First-principles data

Compound  System  Method  Remark  Vertical charge transition level above the In0.5Ga0.5As VBM (charge 0 → -1) [eV]  E_relax after vertical transition (0 → -1) [eV]  ΔQ (0/-1) [amu^½ Å]
near-interface H_i at the In0.5Ga0.5As(110)/Al2O3 interface  0.1 Å into the In0.5Ga0.5As from interface 2, the lower (110) face of In0.5Ga0.5As against Al2O3, bonded to 1 As at charge +1, bonded to 1 Ga at charge -1  HSE06 hybrid DFT  one site in one model; a metastable level; this method missed its lab check  0.69  0.65  6.3